formula	symmetry	method	remark	result
Mn2BaO3	Immm, orthorhombic	DFT-r2SCAN	-	calculated density 5.85 g/cm³; atomisation energy per atom 5.08 eV atom⁻¹
BaMn2SbP	I4mm	DFT-r2SCAN	-	calculated density 5.41 g/cm³; energy relative to the most stable decomposition products 29 meV per atom; atomisation energy per atom 3.76 eV atom⁻¹
V3TaO6	R3, rhombohedral	r2SCAN+U	-	average volume per atom 10.8 Å³/atom
Ga3Co9Nb5Ge2	R3m, rhombohedral	DFT-r2SCAN	the magnetic order is undecided	max. atomic moment 1.41 μ_B; saturation magnetic polarisation J_s 0.41 T; unsigned degree of spin polarisation at E_F 100 %; energy change from FM to the most stable non-FM ordering 1 meV per magnetic atom
ScInTe3	Fddd	DFT-HSE06	-	calculated E_g 0.76 eV
RbFeCl3	Cmmm	r2SCAN+U+rVV10	-	calculated E_g 2.84 eV
B2 RhHf	-	DFT-r2SCAN	-	calculated density 13.56 g/cm³; energy relative to the most stable decomposition products 71 meV per atom; atomisation energy per atom 6.78 eV atom⁻¹; DOS at the Fermi level 0.86 per eV per atom
Fe2CaO2S2	C2/c, monoclinic	DFT-r2SCAN	-	calculated direct band gap 1.85 eV
Mn2HgO4	I4_1/amd, tetragonal	DFT-r2SCAN	-	calculated density 7.29 g/cm³; energy relative to the most stable decomposition products 138 meV per atom; atomisation energy per atom 4.19 eV atom⁻¹
Bi3HgMg2Rb3	Pmmn, orthorhombic	r2SCAN+rVV10	-	bulk elastic modulus 22 GPa
Mn3LiO6	Cm, monoclinic	DFT-r2SCAN	-	average volume per atom 9.5 Å³/atom
La3CI6	P-1, triclinic	DFT-HSE06	-	calculated direct band gap 1.08 eV; calculated E_gap with SO coupling 1.07 eV